Compound & Symmetry & Theory & Result \\
\hline
GaInS2 & R3m & r2SCAN & K_0 23 GPa \\
Mn5NiN5 & C2/m & r2SCAN & crystal density 6.34 g cm⁻³; formation energy with respect to competing phases 50 meV atom⁻¹; E_coh 4.55 eV atom⁻¹; total DOS at the Fermi energy 0.20 per eV per atom \\